Computed values

Calculations on a Ga atom (neighbours O at 1.84, 1.85, 1.85 and 1.95 Å; nearest metal In at 3.13 Å) in a-In-Ga-O (cation ratio In:Ga = 2:1) (defect-free, melt-quenched sample 2) with r2SCAN ΔSCF (remark: not checked against measurements; a learned potential made the glass) yield a Ga 2p core-level shift (CLS) from the mean Ga binding energy in the pristine film of 0.06 eV.

With r2SCAN ΔSCF, we obtain for a Ga atom (neighbours O at 1.87, 1.89, 2.05 and 2.12 Å; H at 1.56 Å; nearest metal Zn at 2.89 Å; 1.56 Å from the defect) at an O vacancy holding one H (charge -1; as H on metal; the missing O was bonded to 1 In and 3 Ga; nearest metals Ga at 2.0 Å, Ga at 2.2 Å, Ga at 2.5 Å, In at 2.5 Å and In at 2.9 Å) in amorphous form of InGaZnO4 (remark: not checked against measurements; a learned potential made the glass; metals trap two of the electrons, and in HSE06 such forms are almost never as stable as charge +1; without the cell's charged background, about 0.2 eV higher per unit of positive charge) a Ga 2p core-level shift (CLS) from the mean Ga binding energy in the pristine film of -0.33 eV.

With r2SCAN ΔSCF, we obtain for the N_As-V_As associate in zinc-blende AsGa (charge -1, atom: Ga with 1 N at 2.11 Å, 2 As at 2.54 to 2.72 Å and 1 Ga at 2.86 Å, 2.1 Å from the defect) (remark: such values missed their lab check, which had only other elements; one k-point can split like atoms by about 0.3 eV) a Ga 2p core-level shift relative to the perfect crystal of -0.31 eV, an initial-state contribution to the Ga 2p core-level shift relative to the perfect crystal of -0.27 eV and a core-hole screening component of the gallium 2p XPS chemical shift vs. the defect-free crystal of -0.04 eV.

With HSE06 ΔSCF on r2SCAN geometries, we obtain for a Ga atom (with a share of the trapped electrons; neighbours O at 1.88, 1.92 and 2.00 Å; nearest metal In at 2.82 Å; 1.39 Å from the defect) at an O vacancy (charge 0; the missing O was bonded to 1 In, 1 Ga and 1 Zn; nearest metals Ga at 1.4 Å, In at 1.8 Å, Zn at 2.5 Å, In at 3.5 Å and In at 3.5 Å) in amorphous phase of In-Ga-Zn-O with 1:1:4 cation stoichiometry (remark: not checked against measurements; a learned potential made the glass) a Ga 2p core-level shift (CLS) from the mean Ga binding energy in the pristine film of -0.39 eV.

With HSE06 ΔSCF on r2SCAN geometries, we obtain for Ga on Si's site next to interstitial Li in diamond cubic Si (space group Fd-3m) (charge 0, atom: Ga with 4 Si at 2.34 to 2.44 Å and 1 Li at 2.39 Å, part of the defect) (remark: such values missed their lab check, which had only other elements; one k-point can split like atoms by about 0.3 eV) a ΔE_B(Ga 2p) relative to Ga_Si (q = -1) of 0.59 eV.

Calculations on a Ga atom (neighbours O at 1.85, 1.93, 2.02 and 2.03 Å; H at 1.61 Å; nearest metal Ga at 2.72 Å; 1.61 Å from the defect) at an O vacancy holding one H (charge +1; as H on metal; the missing O was bonded to 3 Ga; nearest metals Ga at 1.9 Å, Ga at 2.4 Å, Ga at 2.6 Å, Ga at 3.0 Å and Zn at 3.3 Å) in a-Ga-Zn-O (cation ratio Ga:Zn = 2:1) with LAK ΔSCF on r2SCAN geometries (remark: not checked against measurements; a learned potential made the glass; includes a lasting rearrangement of the glass; without the cell's charged background, about 0.2 eV higher per unit of positive charge) yield a Ga 2p core-level shift (CLS) from the mean Ga binding energy in the pristine film of -0.97 eV.

Calculations on a Ga atom (neighbours O at 1.86, 1.87 and 1.88 Å; H at 1.62 Å; nearest metal Ga at 3.01 Å; 1.62 Å from the defect) at an O vacancy holding one H (charge -1; as H on metal; the missing O was bonded to 3 Ga; nearest metals Ga at 1.8 Å, Ga at 2.2 Å, Ga at 2.4 Å, Ga at 2.8 Å and Zn at 3.2 Å) in amorphous In-Ga-Zn oxide (In:Ga:Zn = 1:4:1) with HSE06 ΔSCF on r2SCAN geometries (remark: not checked against measurements; a learned potential made the glass; it may ionize in a larger cell; metals trap two of the electrons, and in HSE06 such forms are almost never as stable as charge +1; without the cell's charged background, about 0.2 eV higher per unit of positive charge) yield a Ga 2p core-level shift (CLS) from the mean Ga binding energy in the pristine film of -0.11 eV.

Calculations on a Ga atom (with a share of the trapped electrons; neighbours O at 1.94, 1.97, 2.01 and 2.02 Å; nearest metal In at 2.77 Å; 4.69 Å from the defect) at interstitial H (charge -1; as a hydroxyl; nearest metals In at 2.6 Å, In at 2.6 Å, Zn at 2.7 Å, In at 2.8 Å and In at 2.8 Å) in amorphous phase of In-Ga-Zn-O with 4:1:1 cation stoichiometry with LAK ΔSCF on r2SCAN geometries (remark: not checked against measurements; a learned potential made the glass; metals trap two of the electrons, and in HSE06 such forms are almost never as stable as charge +1; without the cell's charged background, about 0.2 eV higher per unit of positive charge) yield a Ga 2p core-level shift (CLS) from the mean Ga binding energy in the pristine film of -0.01 eV.

Calculations on a Ga atom (with a share of the trapped electrons; neighbours O at 1.93, 1.95, 2.05 and 2.12 Å; nearest metal Zn at 2.66 Å; 1.61 Å from the defect) at an O vacancy (charge 0; the missing O was bonded to 1 Ga and 2 Zn; nearest metals Ga at 1.6 Å, Zn at 1.7 Å, Zn at 1.7 Å, Zn at 3.0 Å and Zn at 3.2 Å) in amorphous phase of In-Ga-Zn-O with 5:1:3 cation stoichiometry with HSE06 ΔSCF on r2SCAN geometries (remark: not checked against measurements; a learned potential made the glass) yield a Ga 2p core-level shift (CLS) from the mean Ga binding energy in the pristine film of -0.02 eV.

Calculations on a Ga atom (with a share of the trapped electrons; neighbours O at 1.84, 1.89 and 1.91 Å; nearest metal In at 2.70 Å; 1.37 Å from the defect) at an O vacancy holding one H (charge -1; as H on metal; the missing O was bonded to 3 Ga; nearest metals Ga at 1.4 Å, In at 2.1 Å, Zn at 2.4 Å, Ga at 3.3 Å and Ga at 3.4 Å) in amorphous phase of In-Ga-Zn-O with 1:3:2 cation stoichiometry with r2SCAN ΔSCF (remark: not checked against measurements; a learned potential made the glass; metals trap two of the electrons, and in HSE06 such forms are almost never as stable as charge +1; without the cell's charged background, about 0.2 eV higher per unit of positive charge) yield a Ga 2p core-level shift (CLS) from the mean Ga binding energy in the pristine film of -0.62 eV.

With PBEsol ΔSCF on r2SCAN geometries, we obtain for the O_N-V_Ga associate in wurtzite GaN (space group P63mc, #186) (charge -2, atom: Ga with 1 O at 1.90 Å and 3 N at 1.92 to 1.95 Å, 1.9 Å from the defect) (remark: such values missed their lab check, which had only other elements) a Ga 2p core-level shift relative to the perfect crystal of -0.37 eV.

Calculations on a Ga atom (with a share of the trapped electrons; neighbours O at 1.83, 1.92 and 2.01 Å; nearest metal Ga at 2.55 Å; 2.94 Å from the defect) at interstitial H (charge -1; as a hydroxyl; nearest metals Ga at 2.5 Å, Ga at 2.6 Å, Ga at 2.9 Å, Ga at 3.0 Å and Zn at 3.2 Å) in amorphous phase of In-Ga-Zn-O with 1:2:1 cation stoichiometry with r2SCAN ΔSCF (remark: not checked against measurements; a learned potential made the glass; metals trap two of the electrons, and in HSE06 such forms are almost never as stable as charge +1; without the cell's charged background, about 0.2 eV higher per unit of positive charge) yield a Ga 2p core-level shift (CLS) from the mean Ga binding energy in the pristine film of -0.46 eV.

Calculations on Sr_Ga in beta-Ga2O3 (charge -1, on the Ga site with 6 O at 1.94 to 2.07 Å, atom: Ga with 4 O at 1.78 to 1.86 Å, 3.4 Å from the defect) with HSE06 ΔSCF on r2SCAN geometries (remark: such values missed their lab check, which had only other elements) yield a Ga 2p core-level shift relative to the same site in the perfect crystal of -0.51 eV and a Ga 2p core-level binding energy shift relative to the average over Ga sites in the perfect crystal of -0.46 eV.

With LAK ΔSCF on r2SCAN geometries, we obtain for the metal atom (of those within 4 Å) whose 1s level changes most at interstitial H (charge +1) in amorphous phase of In-Ga-Zn-O with 1:1:2 cation stoichiometry (remark: not checked against measurements; a learned potential made the glass; without the cell's charged background, about 0.2 eV higher per unit of positive charge) a mean Ga 2p core-level binding-energy shift over 7 Ga sites (relative to the Ga mean in the defect-free film) of 0.13 eV, a min. ΔBE(Ga 2p) (7 Ga sites, vs. mean Ga BE of the defect-free film) of -0.29 eV and a highest Ga 2p core-level shift among 7 Ga sites, relative to the mean Ga 2p binding energy of the defect-free film of 0.27 eV.

Calculations on interstitial H in zinc-blende GaP (space group F-43m) (charge +1, atom: Ga with 1 H at 1.89 Å and 3 P at 2.30 Å, 1.9 Å from the defect) with r2SCAN ΔSCF (remark: such values missed their lab check, which had only other elements) yield a Ga 2p core-level shift relative to the perfect crystal of 0.95 eV, an initial-state contribution to the Ga 2p core-level shift relative to the perfect crystal of 0.98 eV and a core-hole screening component of the gallium 2p XPS chemical shift vs. the defect-free crystal of -0.03 eV.

With PBEsol ΔSCF on HSE06 geometries, we obtain for a Ga atom (bonded to 4 N at 1.89 to 2.34 Å and 1 H at 1.94 Å; bonded to the added H; 3.4 Å into the Al0.25Ga0.75N from the interface at the Ga face (0001) of GaN) at interstitial H (charge +1; 5.4 Å into the Al0.25Ga0.75N from the interface at the Ga face (0001) of GaN) in a stack of coherent epitaxial film of Al0.25Ga0.75N on the (0001) surface of GaN (remark: atoms' shifts narrowly missed their lab check; one small model of the interface; the alloy is an ordered stand-in; includes this model's interface dipole) a Ga 2p XPS peak shift towards higher binding energy from the mean peak position inside defect-free GaN of 1.14 eV, an initial-state part of ΔE_B(Ga 2p) w.r.t. the mean E_B of interior sites in GaN with the defect absent of 1.25 eV and a ΔE_B(Ga 2p), final-state component, referred to the average line inside the GaN in the defect-free structure of -0.11 eV.

With LAK ΔSCF on r2SCAN geometries, we obtain for a Ga atom (neighbours O at 1.89, 1.91, 1.93, 1.98 and 2.08 Å; nearest metal Zn at 2.85 Å; 3.33 Å from the defect) at interstitial H (charge +1; as a hydroxyl; nearest metals Ga at 2.4 Å, Zn at 2.5 Å, In at 2.5 Å, Zn at 2.7 Å and In at 2.7 Å) in amorphous In-Ga-Zn oxide (In:Ga:Zn = 4:2:3) (remark: not checked against measurements; a learned potential made the glass; without the cell's charged background, about 0.2 eV higher per unit of positive charge) a Ga 2p core-level shift (CLS) from the mean Ga binding energy in the pristine film of 0.50 eV.

With LAK ΔSCF on r2SCAN geometries, we obtain for a Ga atom (neighbours O at 1.89, 1.92, 2.01 and 2.08 Å; H at 1.53 Å; nearest metal Ga at 2.77 Å; 1.53 Å from the defect) at an O vacancy holding two H (charge 0; as two H on metals; the missing O was bonded to 3 Ga; nearest metals Ga at 2.0 Å, Ga at 2.0 Å, Ga at 2.5 Å, Ga at 3.2 Å and Ga at 3.6 Å) in a-In-Ga-O (cation ratio In:Ga = 1:5) (remark: not checked against measurements; a learned potential made the glass) a Ga 2p core-level shift (CLS) from the mean Ga binding energy in the pristine film of -0.64 eV.

With r2SCAN ΔSCF, we obtain for a Ga atom (neighbours O at 1.81, 1.84, 1.86 and 1.91 Å; nearest metal Ga at 2.71 Å; 3.41 Å from the defect) at an O vacancy (charge +2; the missing O was bonded to 1 In and 2 Ga; nearest metals Ga at 2.1 Å, In at 2.1 Å, Ga at 2.2 Å, Ga at 2.6 Å and Ga at 3.4 Å) in a-In-Ga-O (cation ratio In:Ga = 1:2) (remark: not checked against measurements; a learned potential made the glass; includes a lasting rearrangement of the glass; without the cell's charged background, about 0.2 eV higher per unit of positive charge) a Ga 2p core-level shift (CLS) from the mean Ga binding energy in the pristine film of 0.42 eV.

With HSE06 ΔSCF, we obtain for a Ga atom (bonded to 4 As at 2.44 to 2.51 Å; 2.3 Å into the GaAs from the interface) in a stack of overlayer of Al2O3 on (001)-oriented GaAs terminated by arsenic atoms (remark: atoms' shifts narrowly missed their lab check; one small model of the interface) a Ga 2p chemical shift from the average binding energy in the bulk-like region of the GaAs of 0.04 eV.

Calculations on a Ga atom (with a share of the trapped electrons; neighbours O at 1.90, 2.01 and 2.06 Å; nearest metal Zn at 2.57 Å; 1.47 Å from the defect) at an O vacancy (charge 0; the missing O was bonded to 1 Ga and 2 Zn; nearest metals Ga at 1.5 Å, Zn at 1.6 Å, Zn at 2.0 Å, Ga at 3.1 Å and Zn at 3.6 Å) in amorphous Ga-Zn oxide (Ga:Zn = 1:2) with LAK ΔSCF on r2SCAN geometries (remark: not checked against measurements; a learned potential made the glass) yield a Ga 2p core-level shift (CLS) from the mean Ga binding energy in the pristine film of -0.01 eV.

Calculations on a Ga atom (with a share of the trapped electrons; neighbours O at 1.88, 1.92 and 1.96 Å; nearest metal In at 2.78 Å; 1.61 Å from the defect) at an O vacancy (charge 0; the missing O was bonded to 2 In and 1 Ga; nearest metals Ga at 1.6 Å, In at 2.0 Å, In at 2.6 Å, In at 2.9 Å and In at 3.7 Å) in a-In-Ga-O (cation ratio In:Ga = 3:1) with HSE06 ΔSCF on r2SCAN geometries (remark: not checked against measurements; a learned potential made the glass) yield a Ga 2p core-level shift (CLS) from the mean Ga binding energy in the pristine film of -0.51 eV.

With HSE06 ΔSCF, we obtain for a Ga atom (bonded to 5 O at 1.83 to 2.04 Å; 2.6 Å from the defect's centre; 1.0 Å into the amorphous InGaZnO4 from the interface) at interstitial H (charge +1; 0.5 Å into the amorphous HfO2 from the interface) in a stack of amorphous HfO2/amorphous InGaZnO4 heterostructure (remark: atoms' shifts narrowly missed their lab check; one small model of the interface) a Ga 2p chemical shift from the average binding energy in the bulk-like region of the amorphous InGaZnO4 in the absence of the defect of 0.10 eV.

With r2SCAN ΔSCF, we obtain for a Ga atom (neighbours O at 1.89, 1.90, 1.91 and 1.96 Å; H at 1.68 Å; nearest metal Zn at 3.04 Å; 1.68 Å from the defect) at interstitial H (charge -1; as H on metal; nearest metals Ga at 1.7 Å, In at 1.9 Å, Zn at 2.2 Å, Ga at 3.0 Å and In at 3.4 Å) in amorphous phase of In-Ga-Zn-O with 3:1:2 cation stoichiometry (remark: not checked against measurements; a learned potential made the glass; the structure isn't a minimum in HSE06; usually not the lowest form at this charge; without the cell's charged background, about 0.2 eV higher per unit of positive charge) a Ga 2p core-level shift (CLS) from the mean Ga binding energy in the pristine film of -0.01 eV.